Calculations on BaIrGe2 in Cmcm, orthorhombic with DFT (r2SCAN) yield a Fermi-level density of states of 0.39 per eV per atom.
Calculations on Hf3Au2Al in Fd-3m, cubic with DFT (r2SCAN) yield a volume-normalized absorption cross section of a small nanosphere in water (400–700 nm) of 19 μm²/μm³ and a volume-normalized absorption cross section of a small nanosphere in water (700–1350 nm) of 5.0 μm²/μm³.
Calculations on LaAgZn2Al in Imm2 with DFT (r2SCAN) yield a principal EFG component Vzz at the Al site of 0.59 ×10²¹ V/m², an electric field gradient asymmetry η at the aluminum nucleus of 0.23, an Al quadrupolar coupling constant CQ (absolute value) of 2.11 MHz and a highest Al NQR frequency of 0.626 MHz.
With DFT (r2SCAN), we obtain for Pd6Bi in R-3m, rhombohedral an interband imaginary permittivity ε″ at 3 eV of 10 and an interband imaginary permittivity ε″ at 5 eV of 6.0.